formula & symmetry & method & result \\
\hline
B1 Fe4 La1 & P6/mmm, no. 191 & DFT-r2SCAN & per-atom electron population of the occupied La(5d) states 2.5; DOS-weighted average of E − E$_{F}$ over occupied La 5d states -2.75 eV; per-atom electron population of the occupied La(4f) states 0.2; DOS-weighted average of E − E$_{F}$ over occupied La 4f states -1.96 eV; per-atom electron population of the occupied Fe(3d) states 6.7; DOS-weighted average of E − E$_{F}$ over occupied Fe 3d states -2.60 eV \\
Na3Tl3PbCl8 & R-3m & r²SCAN+rVV10 & per-atom electron population of the occupied Tl(6s) states 1.9; centre of gravity of the occupied Tl 6s states with respect to the top of the valence band -3.10 eV; per-atom electron population of the occupied Tl(6p) states 0.8; per-atom electron population of the occupied Pb(6s) states 2.0; centre of gravity of the occupied Pb 6s states with respect to the top of the valence band -5.78 eV; per-atom electron population of the occupied Pb(6p) states 1.3 \\
Ag1 Mg1 Zr2 & P4mm, no. 99 & DFT-r2SCAN & per-atom electron population of the occupied Zr(4d) states 3.1; DOS-weighted average of E − E$_{F}$ over occupied Zr 4d states -1.54 eV; per-atom electron population of the occupied Ag(4d) states 9.8; DOS-weighted average of E − E$_{F}$ over occupied Ag 4d states -5.38 eV \\
Ag5 Cl8 Cu1 & I$\bar{4}$, no. 82 & r²SCAN+U+rVV10 & per-atom electron population of the occupied Ag(4d) states 9.8; DOS-weighted average of E − E$_{F}$ over occupied Ag 4d states -2.41 eV; per-atom electron population of the occupied Cu(3d) states 9.4; DOS-weighted average of E − E$_{F}$ over occupied Cu 3d states -4.12 eV; per-atom electron population of the occupied Cl(3p) states 5.5; DOS-weighted average of E − E$_{F}$ over occupied Cl 3p states -3.17 eV \\